First-principles data

formula & symmetry & case & method & remark & result \\
\hline
Ni2TaW5 & P-4m2, No. 115 & - & PBEsol & - & density of states within about 0.2 eV of the Fermi level 1.146 states/eV per atom \\
H-phase AlNTi2 & - & [0001] axis strained uniaxially by +1.6% & PBEsol & - & density of states within about 0.2 eV of the Fermi level 0.465 states/eV per atom; energy relative to the unstrained cell 2.556 meV/atom; uniaxial stress, positive in tension 4.012 GPa \\
NbPt4Se8Te2 & P3m1, No. 156 & - & rVV10 & - & volume 23.3 Å³/atom \\
MoPt2Co & Cmcm & - & r2SCAN & doubtful: it includes the strain energy of another functional's geometry & formation energy -0.17 eV/atom \\
Cu3Ir & C2/m, No. 12 & ε_biax = +1% in the (001) plane & r2SCAN & - & longest distance from Cu to its first shell of neighbours 2.672 Å; strain normal to the (001) plane -1.432 % \\
WNi3 & Pmmn & - & PBEsol & - & bulk modulus 275 GPa \\
BGa3InP5 & R3m, No. 160 & - & PBEsol & - & formation energy -0.17 eV/atom \\
FeCo4Ga3 & P4/mmm & - & r2SCAN & - & net magnetic moment 0.71 μB/atom \\
C2CuKN2 & R-3m, No. 166 & - & HSE06 & - & mean electron effective mass 0.99 m_e \\
As6LaY5 & C2/m, No. 12 & ε_biax = -1% in the (010) plane & PBEsol & - & volume 24.2 Å³/atom \\
ClCuO & Pna2_1, No. 33 & - & PBEsol0 & - & calculated band gap 0.82 eV \\
CuPb4S2Te3 & I4mm & - & PBEsol & - & density of states within about 0.2 eV of the Fermi level 0.381 states/eV per atom \\
Ca2Cu4Ga3Mg & P-4m2, No. 115 & - & HSE06 & - & calculated band gap 0.00 eV \\
In2Ni3PtZr2 & P-4m2, No. 115 & - & HSE06 & - & density of states within about 0.2 eV of the Fermi level 0.537 states/eV per atom \\
PtPd2Al & P4/mmm & - & RPA@r2SCAN & - & formation energy -0.68 eV/atom \\
Al4Co3Cu & P2/m, No. 10 & uniaxially strained by +3.6% along [001], zero transverse strain & mBEEF & - & density of states within about 0.2 eV of the Fermi level 0.471 states/eV per atom; energy relative to the unstrained cell 13.56 meV/atom; uniaxial stress, positive in tension 10.11 GPa \\